Simulation summary

Hf4InC2Sb in P-6m2 was studied in r²SCAN, where its calculated bandgap equals 0.00 eV.

Within GGA-PBEsol, the (10-10) surface of Sn3Sb2Se6 in P-31m (12.1 Å film) is found to have a ⟨dNN⟩ of 2.746 Å, a slab thickness between the outermost nuclei of 9.886 Å and a shortest interatomic distance d_min of 2.693 Å.

A neutral C-site vacancy in SnSi3CGe3 in #25 (32-site supercell, all Δμ = 0 relative to the elemental phases) was studied in PET-OMat-S (machine-learned potential), where its defect formation energy equals -0.11 eV.

Within rVV10, a nanosheet of TiTe2 (titanium ditelluride) in #186 (layer number N = 1) is found to have a cleaving energy of 0.44 J m⁻².

Within r²SCAN, WRu3Al2 in P4/mmm is found to have a density of states N(E) averaged over approximately EF ± 0.2 eV of 0.502 states/eV per atom.

Within PET-MAD-S 1.6 (machine-learned potential), La3Au2Ag3 in #189 is found to have an incompressibility of 60 GPa.

Within BLYP+D3(BJ), a neutral Zn vacancy (next to 4 S) in Cd3Zn3S4Se2 in P-4m2 (24-atom cell) is found to have a calculated widest gap in the density of states around EF of 1.203 eV and a calculated gap between the highest occupied and lowest unoccupied levels of 0.000 eV.

The (0001) surface of CmCl3 in P63/m (4.1 Å film) was studied in GGA-PBEsol, where its electron affinity (EA) equals 4.72 eV.

Within HSE, a neutral Ag-site vacancy in CsAgSe4 in #19 (24-site supercell, all Δμ = 0 relative to the elemental phases) (remark: doubtful: it includes the strain energy of another functional's geometry) is found to have a defect formation energy of 1.43 eV.

Within rev-vdW-DF2, Pb replacing Au in K3NaAu2Sb2 in #6 (1/8 substitution) (remark: doubtful: it includes the strain energy of another functional's geometry) is found to have a substitution energy E_sub of 1.02 eV.

Within GGA-PBEsol, a neutral As-site vacancy (site 3 of 3) in Al7P2As3Sb2 in #160 (56-site supercell, all Δμ = 0 relative to the elemental phases) is found to have a defect formation energy of 3.68 eV.

A (001) slab of ScAs (scandium arsenide) (about 14 Å thick, with lutetium in place of the outermost scandium) was studied in HSE, where its density of states N(E) averaged over approximately EF ± 0.2 eV equals 0.074 states/eV per atom.

Within r²SCAN, the (110) surface of SrPbSe2 in P4/mmm (12.3 Å film) (remark: doubtful) is found to have a surface energy γ of 0.23 J m⁻².

Within MS1, a (100) slab of Y5P4S (around 9 Å thick, {310} surface in the parent cubic setting) is found to have a density of states N(E) averaged over approximately EF ± 0.2 eV of 0.220 states/eV per atom.

Within r²SCAN, Au6Mg5Cu3 in #38 is found to have a crystal density of 10.71 g/cm3, a ⟨dNN⟩ of 2.695 Å, an a-axis length of 4.823 Å, a b-axis lattice constant of 4.820 Å, a unit-cell parameter c of 19.92 Å and a mean bond length at the Mg site for 10-fold coordination of 2.818 Å.

ZrTiNb2N4 in #156 was studied in r²SCAN, where its density of states N(E) averaged over approximately EF ± 0.4 eV equals 0.311 states/eV per atom.

Sb replacing Si in Co2AlSi2 in #164 (1/18 substitution) was studied in HSE (remark: doubtful: it includes the strain energy of another functional's geometry), where its substitution energy E_sub equals 1.50 eV.

A neutral N-site vacancy (site 1 of 8) in Sc2In3Ga3N8 in #8 (32-site supercell, all Δμ = 0 relative to the elemental phases) was studied in AM05 (remark: doubtful: it includes the strain energy of another functional's geometry), where its defect formation energy equals 2.41 eV.

Within HSE, a neutral N vacancy (site 3 of 4) in Sc7GaN8 in C2/m (32-atom cell, from the pure elements) (remark: doubtful: it includes the strain energy of another functional's geometry) is found to have a defect formation energy of 3.98 eV.

Within GGA-PBEsol, a neutral He interstitial defect in Ba8Bi5Se in #82 (28-atom supercell) is found to have a density of states N(E) averaged over approximately EF ± 0.4 eV of 0.621 states/eV per atom.

A neutral Al-site vacancy (8-fold site) in PtCu2Al2 in #156 (30-site supercell, all Δμ = 0 relative to the elemental phases) was studied in HSE (remark: doubtful: it includes the strain energy of another functional's geometry), where its defect formation energy equals 1.91 eV.

Within r²SCAN, the (010) surface of Ge3SiC in Cm (5.5 Å film) is found to have an ionisation energy of 4.73 eV.

Pd replacing Mn in orthorhombic MnAl6 (1/6 substitution) was studied in GGA-PBEsol, where its density of states N(E) averaged over approximately EF ± 0.4 eV equals 0.318 states/eV per atom.

Within GGA-PBEsol, Sr2Pd4Zn5 in #69 is found to have a density of states N(E) averaged over approximately EF ± 0.4 eV of 0.360 states/eV per atom.

Within r²SCAN, Pt2NiCu2Al7 in #8 is found to have an incompressibility of 125 GPa.

Au substituting for Hg (site 4 of 4) in Hg7STe6 in I-4m2 (1 in 14) was studied in r²SCAN, where its calculated gap between the highest occupied and lowest unoccupied levels equals 0.000 eV.

GeBiSbTe4 in C2/m was studied in LDA, where its electron band mass equals 0.09 m_0.

Within WC, the (100) NaLiTe surface in #129 (film thickness 13.4 Å) is found to have an electron affinity (EA) of 2.56 eV.

the (100) SrMg2InGe surface in #107 (film thickness 6.8 Å) was studied in PET-OMat-S (machine-learned potential), where its surface energy γ equals 0.73 J m⁻².

Ag replacing Ca in CaAuBi in #216 (1/8 substitution) was studied in r2SCAN+D3(BJ)-ATM, where its density of states N(E) averaged over approximately EF ± 0.4 eV equals 0.145 states/eV per atom.

Within GGA-PBEsol, Al replacing Ga in CrIrGa2 in #225 (1/16 substitution) is found to have a density of states N(E) averaged over approximately EF ± 0.4 eV of 0.654 states/eV per atom, a spin polarisation in the vicinity of the Fermi level of -32.50 %, a total spin moment per cell of 22.97 Bohr magnetons and a largest on-site spin moment of 2.771 Bohr magnetons.

IrNi in I41/amd was studied in PBEsol+DMFT, where its calculated bandgap equals 0.00 eV.